| crystal | space group | functional | result |
|---|---|---|---|
| trigonal SnZrScC | P-3m1 | r2SCAN meta-GGA | unscreened plasma energy of the conduction electrons 3.94 eV; lowest of the three principal unscreened plasma energies 1.90 eV; lowest plasmon energy 16.13 eV; solar absorptance of an opaque sample 47 %; daylight transmittance of a 10 nm film 24 %; width of the energy range where the principal components of Re ε differ in sign 0.00 eV |
| tetragonal Ga<sub>6</sub>Zn<sub>2</sub>Ca | P4/mmm | r2SCAN meta-GGA | Fermi-level density of states 0.42 per eV per atom |
| monoclinic Ru<sub>2</sub>Mg<sub>3</sub>Y<sub>2</sub> | C2/m | r2SCAN meta-GGA | volume-normalized absorption cross section of a small nanosphere in water (400–700 nm) 16 μm²/μm³; volume-normalized absorption cross section of a small nanosphere in water (700–1350 nm) 4.8 μm²/μm³ |
| orthorhombic Na<sub>4</sub>AsO<sub>5</sub>H | Pnma | r2SCAN meta-GGA | mean atoms-in-molecules (AIM) basin volume for Na 8.4 Å³; mean atoms-in-molecules (AIM) basin volume for H 3.4 Å³; mean atoms-in-molecules (AIM) basin volume for As 8.0 Å³; mean atoms-in-molecules (AIM) basin volume for O 18.1 Å³ |
| orthorhombic CdCs<sub>2</sub>SiSe<sub>4</sub> | Fddd | r2SCAN+rVV10 | V<sub>zz</sub>(Cs) 9.02 ×10²¹ V/m²; asymmetry parameter η of the Cs EFG tensor 0.42; Cs quadrupolar coupling constant C<sub>Q</sub> (absolute value) 0.748 MHz; Cs NQR frequency ν<sub>NQR</sub> (highest line) 0.157 MHz; V<sub>zz</sub>(Cd) -4.59 ×10²¹ V/m²; asymmetry parameter η of the Cd EFG tensor 0.16 |
| triclinic C<sub>20</sub>H<sub>15</sub>NO<sub>3</sub> | P-1 | r2SCAN+rVV10 | mean atoms-in-molecules (AIM) basin volume for C 10.1 Å³; mean atoms-in-molecules (AIM) basin volume for H 5.9 Å³; mean atoms-in-molecules (AIM) basin volume for O 17.1 Å³; mean atoms-in-molecules (AIM) basin volume for N 14.0 Å³ |
| ZrRhPdCu | Pmmm | r2SCAN meta-GGA | C44 106 GPa; C55 88.8 GPa; C66 105 GPa |
| monoclinic C<sub>11</sub>H<sub>14</sub>ClNO<sub>2</sub> | P2<sub>1</sub> | r2SCAN+rVV10 | Pugh ratio (K/G) 1.82; longitudinal sound velocity v<sub>L</sub> 3.85 km s⁻¹; transverse elastic wave velocity v<sub>t</sub> 2.17 km s⁻¹; mean sound speed 2.41 km s⁻¹; T<sub>D</sub> 343 K; glass limit of κ<sub>lat</sub> 1.0 W/m·K |
| cubic InRh<sub>4</sub>Y | F-43m | r2SCAN meta-GGA | plasma frequency ω<sub>p</sub> 3.63 eV; root-mean-square Fermi velocity 2.81 ×10⁵ m/s; product of resistivity and mean free path 12.0 ×10⁻¹⁶ Ω m² |
| tetragonal RhMg<sub>2</sub> | I4/mmm | r2SCAN meta-GGA | unscreened plasma energy of the conduction electrons 5.56 eV; lowest of the three principal unscreened plasma energies 5.07 eV; lowest plasmon energy 10.97 eV; −Re(ε)/Im(ε) at a wavelength of 633 nm 0.41; solar absorptance of an opaque sample 41 %; daylight transmittance of a 10 nm film 36 % |
| tetragonal Cr<sub>2</sub>V | I4/mmm | r2SCAN meta-GGA | shear modulus 89.3 GPa; elastic modulus 212 GPa; Poisson's ratio ν 0.19; calculated density 6.72 g cm⁻³; bulk modulus 113 GPa; universal elastic anisotropy (A<sub>U</sub>) 0.23 |
| orthorhombic Al<sub>3</sub>Sr<sub>7</sub>N<sub>2</sub> | Cmmm | r2SCAN meta-GGA | plasma frequency ω<sub>p</sub> 1.93 eV; root-mean-square Fermi velocity 2.97 ×10⁵ m/s; product of resistivity and mean free path 41.5 ×10⁻¹⁶ Ω m²; lowest free-carrier plasma energy 1.61 eV; maximum plasma frequency 2.19 eV; ρλ product along the best axis 32.2 ×10⁻¹⁶ Ω m² |
| tetragonal Co<sub>2</sub>MnMgC | P4/mmm | r2SCAN meta-GGA | 3d-projected local density of states at the Fermi level per eV per manganese atom 0.53; 3d-projected local density of states at the Fermi level per eV per cobalt atom 0.50; 2p-projected local density of states at the Fermi level per eV per carbon atom 0.13 |
| YZn3 | Pnma | r2SCAN meta-GGA | shear modulus 44.3 GPa; elastic modulus 112 GPa; Poisson's ratio ν 0.27; calculated density 6.56 g cm⁻³; bulk modulus 80.4 GPa; universal elastic anisotropy (A<sub>U</sub>) 0.45 |
| Tl3ErSc2Se6 | C2/m | r2SCAN+rVV10 | E<sub>form</sub> -1.50 eV/atom |
| orthorhombic HfCuKSe<sub>2</sub>S | Cmcm | r2SCAN meta-GGA | Cu quadrupolar coupling constant C<sub>Q</sub> (absolute value) 9.84 MHz; Cu NQR frequency ν<sub>NQR</sub> (highest line) 5.14 MHz; V<sub>zz</sub>(Hf) 4.34 ×10²¹ V/m²; asymmetry parameter η of the Hf EFG tensor 0.93; Hf quadrupolar coupling constant C<sub>Q</sub> (absolute value) 353 MHz; Hf NQR frequency ν<sub>NQR</sub> (highest line) 68.7 MHz |
| triclinic CuKSbCl<sub>6</sub> | P1 | r2SCAN+rVV10 | atomic volume 26.6 Å3/atom |
| triclinic Ta<sub>2</sub>NiF<sub>12</sub> | P-1 | r2SCAN+U+rVV10 shifted to the HSE06 gap | direct absorption edge (α = 1 μm⁻¹) 6.47 eV; theoretical absorption onset relative to the band gap 0.12 eV; direct absorption edge (α = 10 μm⁻¹) 7.11 eV; direct contribution to the absorption coefficient at 589 nm 0.00 per μm; photovoltaic efficiency limit of a 0.5 μm film from direct optical transitions 0.0 % |
| tetragonal ZrScP<sub>2</sub> | P4/mmm | r2SCAN meta-GGA | shear modulus 80.5 GPa; elastic modulus 198 GPa; Poisson's ratio ν 0.23; calculated density 4.43 g cm⁻³; bulk modulus 123 GPa; universal elastic anisotropy (A<sub>U</sub>) 0.64 |
| tetragonal Mn<sub>2</sub>ErSi<sub>2</sub> | I4/mmm | r2SCAN meta-GGA | shear modulus 89.8 GPa; elastic modulus 220 GPa; Poisson's ratio ν 0.22; calculated density 7.14 g cm⁻³; bulk modulus 133 GPa; universal elastic anisotropy (A<sub>U</sub>) 0.49 |
| half-Heusler SnIrTi | - | r2SCAN + spin-orbit coupling | spin magnetization μ₀M 0.19 T |
| monoclinic Ga<sub>2</sub>In<sub>5</sub>Ca<sub>4</sub> | P2/m | r2SCAN meta-GGA | Fermi-level density of states 0.49 per eV per atom |
| monoclinic MnCoMgO<sub>4</sub> | P2/m | r2SCAN+U | E<sub>form</sub> -2.06 eV/atom |
| Sr2CrPd3As4 | P-4m2 | r2SCAN meta-GGA | Cr 3d PDOS per atom integrated over occupied states 5.0; barycentre of the filled part of the Cr 3d band referenced to the Fermi energy -1.85 eV; Pd 4d PDOS per atom integrated over occupied states 9.3; barycentre of the filled part of the Pd 4d band referenced to the Fermi energy -3.39 eV; As 4s PDOS per atom integrated over occupied states 1.7; barycentre of the filled part of the As 4s band referenced to the Fermi energy -11.22 eV |
| orthorhombic Y<sub>3</sub>LaTe<sub>4</sub> | Cmmm | r2SCAN+rVV10 | Fermi-level density of states 0.59 per eV per atom |
| rhombohedral MoAlSc<sub>2</sub>O<sub>6</sub> | R3 | r2SCAN+U shifted to the HSE06 gap | ordinary-ray index of refraction at a wavelength of 589 nm 2.22; n (E ∥ c, λ = 589 nm) 2.16 |
| rhombohedral Co<sub>3</sub>Ni<sub>2</sub>CuS<sub>8</sub> | R3m | r2SCAN meta-GGA | maximum sphere-projected spin moment 0.36 μB |
| GdWN3 | P21/m | HSE06 hybrid DFT | theoretical minimum direct energy gap 2.82 eV; bandgap calculated with spin–orbit coupling (SOC) 2.77 eV |
| tetragonal Cu<sub>4</sub>MgY<sub>5</sub> | P4/mmm | r2SCAN meta-GGA | shortest Y–Cu distance 2.96 Å; shortest Y–Mg distance 3.38 Å |
| monoclinic ordered Cs<sub>1.5</sub>Na<sub>0.5</sub>TcO<sub>4</sub> | C2/m | r2SCAN shifted to the HSE06 gap | theoretical absorption onset relative to the band gap 0.03 eV; direct absorption edge (α = 10 μm⁻¹) 1.88 eV; direct contribution to the absorption coefficient at 589 nm 0.71 per μm; photovoltaic efficiency limit of a 0.5 μm film from direct optical transitions 13.4 % |
| EuAl3CmO7 | Cmm2 | r2SCAN meta-GGA | plasma frequency ω<sub>p</sub> 0.37 eV; root-mean-square Fermi velocity 1.46 ×10⁵ m/s; lowest free-carrier plasma energy 0.36 eV; maximum plasma frequency 0.38 eV; ρλ product along the best axis 948 ×10⁻¹⁶ Ω m²; current spin polarization 34 % |
| tetragonal SnAgLa<sub>2</sub> | P4/mmm | r2SCAN meta-GGA | Fermi-level density of states 0.70 per eV per atom |